Calculated properties

Calculations on Al4InN5 (#44) with HSE06 (remark: doubtful) yield a mh* (harmonic average over directions) of 1.048 m0.

Calculations on CdMgZn3S2Te3 (Cm) with SOGGA (remark: doubtful) yield a mh* (harmonic average over directions) of 0.250 m0.